{"compound": "Sr3Au2Al7", "space_group": "R-3m", "method": "r²SCAN", "ΔEf [eV per atom]": -0.44}